{"compound": "zinc-blende SiGe", "space_group": "F-43m", "system": "(B_Si–Va_Si) defect complex, an ordered alloy, net spin 1 μB at charge -2 and 0 μB at charge -3", "method": "HSE", "remark": "the spin is unsure; the same atoms are lower as another defect; the pair isn't bound at some charges", "configuration-coordinate difference ΔQ between the q = -2 and q = -3 equilibrium geometries [amu^½ Å]": 3.57, "maximum atomic displacement between charge states -2 and -3 [Å]": 0.23}